Computed values

Task: estimate the DFT (r2SCAN) result for Zr-site Sc in tetragonal ZrS (space group P4/nmm) (1/16 substitution).
Answer: average DOS within approximately ±0.4 eV of the Fermi level 0.567 states/eV per atom

Task: estimate the DFT (PBEsol) result for a neutral Ti vacancy in trigonal Zr3Ti3GeSi2 (space group P31m) (cell size N_atoms = 27).
Answer: average DOS within approximately ±0.4 eV of the Fermi level 0.876 states/eV per atom

Q: What does vdW-DF give for triclinic CrRh2Se4 (space group P-1)?
A: The average DOS within approximately ±0.4 eV of the Fermi level is 0.438 states/eV per atom and the largest single-site spin moment (m_max) is 3.339 μ_B.

Q: What does DFT (r2SCAN) give for orthorhombic Pt3ZnPbSb (space group Amm2)?
A: The average DOS within approximately ±0.4 eV of the Fermi level is 0.331 states/eV per atom, the Hill shear modulus is 40.50 GPa, the isotropic Young's modulus in the Voigt–Reuss–Hill (VRH) scheme is 109.5 GPa, the energy relative to the composition-weighted average of Pt3ZnSb2 and Pt3ZnPb2 in their Cmcm forms is 1.735 meV atom⁻¹, the Poisson's ratio from the Hill-averaged bulk and shear moduli is 0.352 and the longitudinal wave velocity of the polycrystalline aggregate is 3.590 km/s.

Task: estimate the SG4 result for a neutral In vacancy in cubic InNiSb (space group F-43m) (cell size N_atoms = 24) (remark: doubtful).
Answer: average DOS within approximately ±0.4 eV of the Fermi level 0.422 states/eV per atom

Task: estimate the AM05 result for neutral interstitial O in orthorhombic Ni2B (space group Pnma) (cell size N_atoms = 24).
Answer: average DOS within approximately ±0.4 eV of the Fermi level 0.491 states/eV per atom

Q: What does r²SCAN+D3(BJ) give for trigonal Nb2Pt2S7Br (space group P3m1) (intermediate pair) (remark: doubtful: the average over energy may be far from the value at the Fermi level itself, and can even change the other way)?
A: The average DOS within approximately ±0.4 eV of the Fermi level is 0.389 states/eV per atom.

Q: What does DFT (r2SCAN) give for W-site Ti (site 4 of 4) in tetragonal NbW7 (space group P4/mmm) (1/28 substitution)?
A: The average DOS within approximately ±0.4 eV of the Fermi level is 0.387 states/eV per atom.